Computed values

crystal, space group, system, theory, remark, result
BaMo₃O₁₀, P2₁/c, -, r2SCAN meta-GGA, -, net magnetic moment μ 0.00 μB per atom
V₃FePt₂, P4/mmm, -, r2SCAN meta-GGA, -, maximum magnetic moment on an individual atom 1.84 Bohr magnetons; magnetic polarization J 0.00 T; unsigned degree of spin polarisation at EF 0.00 %; E(lowest non-FM order) − E(FM) -41 meV per magnetic atom
La₂WO₆, P2₁2₁2₁, -, HSE06 hybrid DFT, -, calculated smallest valence-to-conduction band separation at the same k-point 4.86 eV
Co₁₆Si₇BP₈, P1, -, r2SCAN meta-GGA, -, net magnetic moment μ 0.00 μB per atom
CoRh3, P63/mmc, -, r2SCAN meta-GGA, -, net magnetic moment μ 0.96 μB per atom
Ba₂La₂Bi₃, R3̄m, -, r2SCAN meta-GGA, -, bulk modulus B 20 GPa
Sc₂ZrTlP₂Se₂, R3̄m, -, r2SCAN meta-GGA, -, net magnetic moment μ 0.00 μB per atom
LiMgMnIn₁₂Ga₂As₁₆, Fmm2, (010) slab, r2SCAN meta-GGA, -, ΔE_ads of undissociated H₂O at the r²SCAN level -0.78 eV
ScHfAu2N, P3m1, -, r2SCAN meta-GGA, -, density 12.79 g/cc; cohesive energy Ec 5.48 eV atom⁻¹; density of states at the Fermi energy 0.372 per eV per atom
orthorhombic GeS2, Fdd2, (110) surface, r2SCAN+rVV10, -, surface energy 0.41 J/m2
Y4Ni17Ru3, P-62m, -, r2SCAN meta-GGA, the magnetic order is undecided, net magnetic moment μ 0.12 μB per atom
Li₃CuGa₄S₈, P4̄, -, r2SCAN meta-GGA, -, calculated band gap 2.35 eV